According to DFT (r2SCAN), an O atom (bonded to 2 In, 1 Ga and 1 Zn; 3.94 Å from the defect) at an O vacancy holding one H (charge -1; as H on metal; the missing O was bonded to 2 In and 1 Ga; nearest metals Ga at 2.0 Å, In at 2.6 Å, In at 2.9 Å, Ga at 2.9 Å and Zn at 3.3 Å) in reduced-density amorphous InGaZnO₄ (ρ = 5.53 g cm⁻³) (remark: not checked against measurements; a learned potential made the glass; metals trap two of the electrons, and in HSE06 such forms are almost never as stable as charge +1; without the cell's charged background, about 0.2 eV higher per unit of positive charge; with the core hole its sign may differ) has a ΔEB(O 1s, initial state) with respect to the pristine-film O average of 0.47 eV and an initial-state oxygen 1s core-electron binding energy minus that of the same atom without the defect of 0.05 eV.
According to r2SCAN ΔSCF on r2SCAN+rVV10 geometries, an N atom (in C8H25N4Sn; bonded to H, 2 C and Sn; donating an H bond to O) of reacted Sn(NMe2)4 (turned into C8H25N4Sn (with H from the slab, on Hf and O)) on hydroxylated monoclinic HfO₂ (1̄11) facet with 2.3 terminal OH and 2.3 μ-OH groups per nm² (coverage 0.76 per nm²) (remark: not checked against measurements; other products may be lower) has a N 1s binding energy shift with respect to N bound to 2 C and one Sn in gas-phase TDMASn of 1.39 eV, an initial-state contribution to the N 1s core-level shift relative to N bonded to 2 C and Sn in gas-phase Sn(NMe2)4 of 2.08 eV and a final-state (screening) part of the N 1s shift (relative to N bonded to 2 C and Sn in gaseous Sn(NMe2)4) of -0.69 eV.
According to PBE0-D3(BJ)/SMD//B3LYP-D4, the formation of H₂O and Si(OH)(SiH₃)₃ from H₂O₂ and SiH(SiH₃)₃ in aqueous solution (undissociated molecules at 1 mol/L in pure water, no explicit solvent) (remark: checked against only a few measurements) has a ΔG_rxn at 25 °C of -385.7 kJ/mol.
According to ωB97M-V/C-PCM//B3LYP-D4, the aqueous cleavage of the Ge-H bond of GeH(GeH3)2-H (a cluster model of germanium) by water (helped by F⁻) (3 further explicit waters, etchant at 1 mol/L, direct path with no adduct) (remark: this method missed its lab check; ωB97M-V's barriers for Ge and SiGe are far above those from measured etch rates) has an activation free energy at 25 °C (largest rise from the reactants or any earlier minimum) of 157.0 kJ/mol and a log10 of the per-bond transition state theory rate in s⁻¹ at 25 °C in 1 M etchant of -14.7.
According to r2SCAN with spin–orbit coupling + Boltzmann transport with a constant mean free path, shandite-type In₂Rh₃S₂ (r2SCAN structure) (remark: not checked against measurements) has a transverse ordinary magnetoresistance Δρ/ρ0 (three-axis mean, B × mean free path = 100 T·nm) of 0.38 %, a transverse ordinary magnetoresistance Δρ/ρ0 (three-axis mean, B × mean free path = 1000 T·nm) of 16 %, a longitudinal orbital magnetoresistance Δρ/ρ at Bℓ = 100 T nm, averaged over three axes of 0.23 % and a longitudinal orbital magnetoresistance Δρ/ρ at Bℓ = 1000 T nm, averaged over three axes of 9.3 %.
At the rev-vdW-DF2 level, SiN(C(CH₃)(NCH₃))(CH₃)(ads) on Ru(101̄1) (remark: some starts fell apart, so it may be short-lived) shows a sum of net atomic Bader charges over the adsorbate of -0.05 e, a Δφ on adsorption at 0.93 nm² per adsorbate of -1.23 eV and a highest harmonic wavenumber of the adsorbate of 3031 1/cm.
At the hybrid DFT (HSE06) level, interstitial H near the a-ZrO₂/a-SiO₂ interface (4.6 Å into the amorphous ZrO2 from interface 1, bonded to 1 O at charge +1, bonded to 3 Zr at charge -1) (remark: one site in one model; the H stays a proton, with its electrons on the stack's own atoms; its depth differs with its charge; this method missed its lab check) shows a spacing of the (q/q−1) and (q+1/q) charge transition levels, U_eff = ε(q/q−1) − ε(q+1/q), at q = 0 of -2.70 eV.
At the r2SCAN+rVV10 level, SiH₂Cl₂ adsorbate on a bare β-Si₃N₄(0001) slab (coverage 0.67 per nm², intact) (remark: partly dissociated, with a bond stretched by over 18%; the surface is metastable, as it has a lower form; at best metastable, as a reacted form is lower in r2SCAN+rVV10) shows a shortest Cl_ads–Si_surf bond distance of 2.11 angstrom, a shortest Si_ads–N_surf bond distance of 1.74 angstrom, a largest Si-Cl bond length change upon adsorption of 0.509 angstrom and a largest Si-H bond length change upon adsorption of -0.016 angstrom.
According to ωB97X-D3(BJ), the reactant complex of the gas-phase protolysis Ir(acac)(cod) + HI → Ir(cod)I + Hacac (singlet; Hacac: acetylacetone (enol), acac: acetylacetonate, cod: 1,5-cyclooctadiene) has an entropy relative to the separated reactants at 298 K and 1 bar of -144.6 J/(mol K), an Ir–H bond length (additional bond between the reactants) of 1.84 angstrom, a Mayer bond order of the additional Ir–H bond between the two reactants of 0.30 and a q_Hirshfeld (first reactant fragment) of 0.18 e.
According to r2SCAN molecular dynamics, one impact of a neutral 15 eV Ar atom on bare Cu(111) (incident along the normal, aimed at a point 0.1 Å from the middle of the widest gap between the top atoms, on a line that passes 1.36 Å from Cu at the top and 1.47 Å from Cu at the top, slab at 0 K, depths below the host's highest atom, negative above it) (remark: one trajectory, not a mean) has an increase in potential energy at t = 1.3 fs of -0.03 eV, an increase in potential energy at t = 8.9 fs of 0.01 eV, an increase in potential energy at t = 16.6 fs of 0.35 eV, an increase in potential energy at t = 24.5 fs of 1.82 eV, an increase in potential energy at t = 33.3 fs of 6.57 eV and an increase in potential energy at t = 37.8 fs of 9.30 eV.
According to ωB97M-V/C-PCM//B3LYP-D4, the aqueous cleavage of the Si-H bond of Si(OSiH3)3-H (a cluster model of silicon's native oxide) by HCl (3 further explicit waters, etchant at 1 mol/L, its parts already together, direct path with no adduct) (remark: this method missed its lab check) has an activation free energy at 25 °C (largest rise from the reactants or any earlier minimum) of 135.7 kJ/mol and a log10 of the Eyring rate constant per bond (s⁻¹) at 25 °C and 1 M preassociated etchant of -11.0.
At the ωB97M-V without VV10//ωB97X-D3(BJ) level, gaseous GeF(NH2)2 (name: diamidofluorogermanium) shows a dipole moment μ of 1.96 D.
According to r2SCAN-D4//ωB97X-D3(BJ), dissociative ionization of gaseous MoO(OH)₂ into Mo(OH)₂ + O⁺ + 2 e⁻ by electron impact (remark: not checked against measurements; a ground state's spin is unsure) has a minimum energy thermochemically required for the reaction at 0 K of 20.52 eV.
At the DFT (r2SCAN) level, F_O in amorphous In-Ga-Zn-O (In:Ga:Zn = 3:2:1) (at an O site originally bonded to Ga at 1.82 Å, Zn at 1.88 Å, In at 2.14 Å) (remark: a learned potential made the glass; not checked against measurements; one site in one model; in a larger cell the conduction band may take its electrons) shows a transition level ε(−1/+1) measured down from the CBM of -1.02 eV.
At the optB88-vdW//rev-vdW-DF2 level, CH3CH(CH2)CH3 adsorbed on Al/Ir-terminated IrAl(110) (remark: the same calculation in rev-vdW-DF2 missed its lab check) shows a formation energy w.r.t. CH₄(g) + H₂(g) of 2.08 eV.
According to hybrid DFT (HSE06), gallium on the nitrogen site in wurtzite GaN (charge +1, spin 3/2, about C3v symmetry, nucleus: Ga with 4 N at 1.92 to 1.95 Å, 4.99 Å from the atom with the most spin, mean of 6 alike) (remark: the isotropic part lacks core polarization) has a gallium-69 hyperfine parameter along the principal axis of weakest coupling of 8.87 MHz, an intermediate-magnitude principal value of the ⁶⁹Ga hyperfine tensor of 9.26 MHz and a gallium-69 hyperfine parameter along the principal axis of strongest coupling of 12.7 MHz.
According to transition-state theory on optB88-vdW//r2SCAN+rVV10, the reaction PhPO3H2 → C6H6O3P* + H* (by O-H scission; PhPO3H2 = phenylphosphonic acid) on amorphous Al₂O₃ with 7.2 OH per 100 Å² of surface (1.11 nm² cell, gas at 10 Pa) (remark: r2SCAN+rVV10 missed its lab check on sticking probabilities; a lower path may exist; includes a surface proton's move; one patch of a glass that a learned potential made; other bonds change too; the slab has a lower form; with estimated vibrations) has a log10 of the surface reaction rate constant relative to the adsorbed state, k in s⁻¹, T = 250 °C of 5.6.
According to PBE0-D3(BJ), the gas-phase reaction Ga(hmds)3 → Ga(hmds)2 + hmds (hmds: bis(trimethylsilyl)amido) has a reactant Ga-N distance to the leaving group of 1.854 angstrom, a sum of Wiberg-Mayer bond orders to the leaving ligand of 0.86, a relaxed stretching force constant of the bond being broken of 289 N/m, a net charge on the dissociating ligand in the undissociated reactant from Bader analysis of -0.57 e and an electronic dissociation energy to frozen fragments of 428 kJ/mol.
At the scalar-relativistic r2SCAN level, the Co + Cs system (two neutral atoms in free space) (lowest electronic state found) shows an energy of the highest occupied orbital at an internuclear distance of 0.7 Å of -1.82 eV, an energy of the highest occupied orbital at an internuclear distance of 0.8 Å of -3.54 eV, an energy of the highest occupied orbital at an internuclear distance of 0.9 Å of -4.37 eV, an energy of the highest occupied orbital at an internuclear distance of 1 Å of -4.46 eV, an energy of the highest occupied orbital at an internuclear distance of 1.1 Å of -5.01 eV and an energy of the highest occupied orbital at an internuclear distance of 1.2 Å of -5.90 eV.
At the DFT (r2SCAN) level, a Zn atom (bonded to 4 O; 3.48 Å from the defect) at interstitial H (charge +1; as a hydroxyl; nearest metals Zn at 2.5 Å, In at 2.5 Å, In at 2.6 Å, Ga at 2.7 Å and In at 3.1 Å) in amorphous In-Ga-Zn-O (In:Ga:Zn = 2:1:1) (remark: not checked against measurements; a learned potential made the glass; without the cell's charged background, about 0.2 eV higher per unit of positive charge; with the core hole its sign may differ) shows a ΔEB(Zn 1s, initial state) with respect to the pristine-film Zn average of -0.02 eV and an initial-state zinc 1s core-electron binding energy minus that of the same atom without the defect of -0.03 eV.
According to r2SCAN-D4//ωB97X-D3(BJ), the reaction of MoF₅ with HCl to form MoClF₄ and HF in the gas phase (remark: the same calculation in ωB97M-V missed its lab check on transition metals' reaction enthalpies) has a ΔHr(T = 298 K) of -0.3 kJ/mol.
According to r2SCAN+rVV10, WF₆ on amorphous SiO₂ carrying OSiMe3 and OH at 2.1 and 2.1 per nm², respectively (coverage 0.69 per nm², intact) (remark: distant slab atoms move, so it may depend on the cell's size; one small patch, and a learned potential made the glass; the surface is metastable, as it has a lower form) has an adsorbate charge state from Bader charge analysis (net charge, electron gain negative) of -0.19 e and an adsorption-induced vacuum level shift of -0.10 eV.
According to RPBE//rev-vdW-DF2, breakdown of CCCC already adsorbed on Si-terminated NiSi₂(111) into CCC* and adsorbed C (remark: the surface itself rearranges; a much lower path may exist) has an activation energy from the adsorbed reactant of 2.13 eV.
According to RPBE//r2SCAN+rVV10, the etch step (*Ge)2(*GeH)Ge(OH) + HCl(g) → (*Ge)2(*GeH)GeCl + H2O(g) (HCl replacing OH) on (100)-oriented germanium (2×1 surface, 1 OH + 1 H on each dimer, all OH on one side of the dimer row) (at the Ge that starts bonded to O at 1.80, Ge at 2.44, Ge at 2.45 and Ge at 2.52 Å, whose 1.80 Å bond breaks, 1.28 nm² cell) (remark: not checked against measurements) has a reaction energy from separated reactants to separated products of -0.58 eV, a reaction energy ΔEr (free reactants to adsorbed products, desorption excluded) of -0.70 eV and an E_des of the gaseous product of 0.13 eV.
According to DFT (r2SCAN), a Ga atom (neighbours O at 1.84, 1.85, 1.86 and 1.89 Å; nearest metal Zn at 3.18 Å; 4.83 Å from the defect) at an O vacancy (charge +1; the missing O was bonded to 1 Ga and 3 Zn; nearest metals Ga at 1.8 Å, Zn at 2.1 Å, Zn at 2.7 Å, Ga at 2.8 Å and Zn at 3.1 Å) in amorphous Ga-Zn oxide (Ga:Zn = 1:1) (remark: a learned potential made the glass; this form is never the stable one in HSE06) has a s contribution to the local spin moment in the PAW sphere of 0.005 electrons, an on-site p spin magnetisation within the PAW radius of 0.005 electrons and a d spin density integrated over the atom's PAW sphere of 0.001 electrons.
At the r2SCAN+rVV10 level, NEt3 adsorbed on bare Mo(110) (coverage 0.89 per nm², intact) (remark: this method missed its lab check) shows an Ead (negative values indicate attraction to the surface) of -1.36 eV.
According to rev-vdW-DF2, SiHI adsorbed on Si-terminated ZrSi2(021) (axes c < a < b) has a shortest silicon-silicon bond from adsorbate to surface of 2.40 angstrom, a smallest bond length between Si of the adsorbate and Zr of the surface of 3.30 angstrom, an intramolecular Si–H bond length of the adsorbed species of 1.50 angstrom and an intramolecular Si–I bond length of the adsorbed species of 2.53 angstrom.
At the DFT (r2SCAN) level, an O atom (bonded to 1 In, 1 Ga and 2 Zn; 3.24 Å from the defect) at interstitial H (charge -1; as H on metal; nearest metals In at 1.8 Å, Zn at 1.8 Å, In at 2.8 Å, Zn at 2.8 Å and Zn at 3.0 Å) in amorphous In-Ga-Zn-O (In:Ga:Zn = 3:1:2) (remark: not checked against measurements; a learned potential made the glass; usually not the lowest form at this charge; includes a lasting rearrangement of the glass; without the cell's charged background, about 0.2 eV higher per unit of positive charge; with the core hole its sign may differ) shows a ΔEB(O 1s, initial state) with respect to the pristine-film O average of 0.62 eV and an initial-state oxygen 1s core-electron binding energy minus that of the same atom without the defect of 0.30 eV.
At the LDA on r2SCAN+rVV10 geometries level, an isolated slab with 6 metal-atom layers built from bulk P42/nmc Hf₀.₅Zr₀.₅O₂ in the (001) orientation (indexed on a 3.6 × 3.6 × 5.2 Å cell, Hf and Zr in alternate planes, at +3% biaxial strain, bare, held to its symmetry) (remark: not checked against measurements; keeps its phase only while its symmetry is held) shows a surface formation energy (mean of both faces, relative to the equally strained crystal) of 1.67 J m⁻², an energy relative to the unstrained bulk monoclinic (P21/c) phase of 721.9 meV per cation and an abs(E_vac(top face) − E_vac(bottom face)) of 0.00 eV.
According to rev-vdW-DF2, an adatom of Ni on free-standing monolayer 1T-SnSe2 (remark: not checked against measurements) has a binding energy of the free neutral atom to the sheet (positive if bound) of 4.80 eV.
At the hybrid DFT (HSE06) level, wurtzite AlN with Zn on 4.17% of the cation sites and Ge on 4.17% of the cation sites (stress-free, one quasi-random Al44Zn2Ge2N48 cell) (remark: the same calculation in r2SCAN+rVV10 missed its lab check) shows a basal-plane high-frequency permittivity ε∞,11, 3 ∥ c of 4.22 and an ε∞ parallel to c of 4.40.
According to binary-encounter-Bethe (BEB) theory on Hartree-Fock orbitals with an ωB97M-V threshold, gaseous GeH3(OiPr) (name: isopropoxygermane) (remark: not checked against measurements) has an electron-impact ionisation rate coefficient for Maxwellian electrons at kT = 2 eV of 2.1e-16 m³/s, an electron-impact ionisation rate coefficient for Maxwellian electrons at kT = 3 eV of 2e-15 m³/s, an electron-impact ionisation rate coefficient for Maxwellian electrons at kT = 5 eV of 1.5e-14 m³/s and an electron-impact ionisation rate coefficient for Maxwellian electrons at kT = 10 eV of 8.7e-14 m³/s.